Simulation summary

WC predicts that the neutral point defect v_{Bi} in a sheet of Bi2CaS4 (28 atoms per supercell) has a net spin moment of the cell of 1 μB and a largest spin moment on one atom of 0.236 μB. EV93 predicts that the neutral point defect v_{Mg} (site 2 of 2) in MnPbMg2O6 (R3) (40 atoms per supercell) has a net spin moment of the cell of 10 μB and a largest spin moment on one atom of 2.629 μB.